Formula  Symmetry  Case  Theory  Remark  Result
Rh$_2$NbHf$_3$  P4/mmm  -  DFT-LDA  doubtful: it includes the strain energy of another functional's geometry  formation energy -0.6 eV/atom
CdEu$_4$Ba  P4/mmm  at the lattice parameters of BaEu$_4$Y  r2SCAN meta-GGA  doubtful: it relaxed to a cell whose proportions differ from the given one's by over 8%  magnetization M 5.1 μB/atom